First-principles data

## m-hafnium(IV) oxide, Hf self-interstitial (Hf_i), charge +3, spin 1/2, about C1 symmetry, nucleus: O with 4 Hf at 2.03 to 2.29 Å, 4.29 Å from the atom with the most spin
r²SCAN on HSE06 geometries results
¹⁷O NQCC: 1.17 MHz
∫(ρ↑ − ρ↓) dV over the atom's Voronoi cell: 0.026 electrons

## theta-aluminum(III) oxide, vacant Al site (VAl), charge +1, spin 1, on the Al site with 4 O at a mean 1.77 Å, about C1 symmetry, nucleus: O with 1 O at 1.32 Å and 1 Al at 1.90 Å, 5.46 Å from the atom with the most spin
r²SCAN on HSE06 geometries results
remark: the state is in doubt
¹⁷O NQCC: -14.6 MHz
∫(ρ↑ − ρ↓) dV over the atom's Voronoi cell: 0.347 electrons

## alpha-quartz silicon(IV) oxide (#154), Si self-interstitial (Si_i), charge +3, spin 1/2, about C1 symmetry, nucleus: O with 2 Si at 1.60 to 1.62 Å, 3.28 Å from the atom with the most spin
r²SCAN on HSE06 geometries results
remark: this charge is never the stable one
¹⁷O NQCC: -4.97 MHz
∫(ρ↑ − ρ↓) dV over the atom's Voronoi cell: 0.018 electrons

## monoclinic ZrO2 (P21/c), C on O's site next to a vacancy of O, charge +1, spin 1/2, on the O site with 4 Zr at a mean 2.21 Å and the O site with 3 Zr at a mean 2.09 Å, about C1 symmetry, nucleus: O with 4 Zr at 2.16 to 2.27 Å, 2.62 Å from the atom with the most spin
HSE06 results
remark: this charge is never the stable one; the sign means little, as η is near 1
¹⁷O NQCC: 0.85 MHz
nuclear quadrupole coupling asymmetry η: 0.90